Computed values

| compound | symmetry | theory | theoretical density [g cm⁻³] | average nearest-neighbour interatomic distance [Å] | unit-cell parameter a [Å] | lattice parameter c [Å] | average of the 4 shortest interatomic distances from the Cu site [Å] |
|---|---|---|---|---|---|---|---|
| BiCuO2 | P4mm, No. 99 | PBE+D3(BJ) | 8.918 | 2.120 | 4.061 | 3.439 | 2.053 |